First-principles data

- Ti2V2CN3 in R-3m: DFT (PBEsol) (remark: without LO-TO splitting) maximum zone-center phonon frequency (no LO-TO splitting) 695 1/cm
- RbCuCl3 in I4/mmm: DFT (PBEsol) (remark: without LO-TO splitting) maximum zone-center phonon frequency (no LO-TO splitting) 342 1/cm
- Na₂Cu₂CrTe₄ in C2/m, no. 12: DFT (PBEsol) (remark: without LO-TO splitting) maximum zone-center phonon frequency (no LO-TO splitting) 216 1/cm
- HfTi₂Se in Cmcm, no. 63: DFT (PBEsol) (remark: without LO-TO splitting) maximum zone-center phonon frequency (no LO-TO splitting) 295 1/cm
- TiTa₂Mo₃ in P4/mmm, no. 123: DFT (PBEsol) (remark: without LO-TO splitting) maximum zone-center phonon frequency (no LO-TO splitting) 273 1/cm
- YScCu₂O₄ in P3̄m1, no. 164: DFT (PBEsol) (remark: without LO-TO splitting) maximum zone-center phonon frequency (no LO-TO splitting) 733 1/cm
- FePdNi in I4mm, no. 107: DFT (PBEsol) (remark: without LO-TO splitting) maximum zone-center phonon frequency (no LO-TO splitting) 280 1/cm
- Ti₆WAl₅ in Cmmm, no. 65: SevenNet-0 (machine-learned potential) (remark: without LO-TO splitting) maximum zone-center phonon frequency (no LO-TO splitting) 253 1/cm